Simulation summary

CsRbSbF5 [Amm2], (100) biaxial strain, ε = +1.6% by optB88-vdW -> theoretical lowest direct bandgap 4.776 eV
NbHfTaC3 [Imm2] by HSEsol -> theoretical band gap 0.00 eV
Fr5CuO2Te [P4/mmm] by DFT-HSE06 (remark: without LO-TO splitting) -> highest-frequency Γ mode without LO–TO splitting 597 cm⁻¹
V6MoRh [Cmmm] by SevenNet-l3i5 (machine-learned potential) (remark: without LO-TO splitting) -> highest-frequency Γ mode without LO–TO splitting 241 cm⁻¹
Ni3InSn2 [P6/mmm], +3% biaxial strain in the (0001) plane by DFT-r2SCAN -> cell length a 5.435 Å, lattice constant c 4.159 Å, theoretical density 8.247 g cm⁻³, average nearest-neighbor distance 2.624 Å, shortest center-to-vertex distance in the Sn coordination polyhedron 2.605 Å, maximum first-shell Sn–neighbour separation r_max 2.605 Å
TiRu2CN2 [P-3m1] by DFT-r2SCAN -> formation energy -0.16 eV/atom
inverse Heusler Mn2FeAl [F-43m] by DFT (LDA) (remark: doubtful) -> net magnetic moment μ 0.30 μB per atom
AgSbS [C2/m], 3 GPa by PET-OMAD-S (machine-learned potential) (remark: doubtful: it relaxed to a cell whose proportions differ from the given one's by over 8%; without LO-TO splitting) -> highest-frequency Γ mode without LO–TO splitting 331 cm⁻¹
ZnHfN2 [I-42d] by MVS -> CBM effective mass 0.60 m_0
CsKLi2O2 [Cm] by DFT-HSE06 -> formation energy -1.36 eV/atom
CrMo2Pd6Zn3 [Cmmm] by DFT-r2SCAN (remark: not the ground state) -> cell volume per atom 14.5 Å^3/atom
CsAlC2S5O [P1] by DFT-r2SCAN (remark: doubtful) -> CBM effective mass 1.12 m_0
Ti4SnGeAs2Te4 [I-42m] by r²SCAN+D3(BJ) -> near-Fermi-level density of states (DOS, window half-width ≈ 0.4 eV) 0.492 states/eV per atom
YFeOSe2 [C2/m] by DFT-r2SCAN -> near-Fermi-level density of states (DOS, window half-width ≈ 0.4 eV) 0.353 states/eV per atom, spin polarization around the Fermi energy -21.69 %, largest on-site spin moment 3.408 Bohr magnetons
Hf2ZrRh [P4/mmm] by rSCAN (remark: doubtful) -> mean magnitude of the group velocity on the Fermi surface 3.209 10⁵ m/s
HfPd5Zn [P4/mmm] by DFT (LDA) -> theoretical band gap 0.00 eV